Mn2FeCoNi2 [P3m1], +1.5% shear strain between [11-20] and [1-100]; DFT (r2SCAN); electronic density of states near the Fermi level (within about 0.2 eV): 0.656 states/eV per atom; spin polarisation in the vicinity of the Fermi level: -55.64 %; largest single-site spin moment (m_max): 3.627 μB; energy relative to the unstrained structure: 0.684 meV atom⁻¹; shear stress component: 1.232 GPa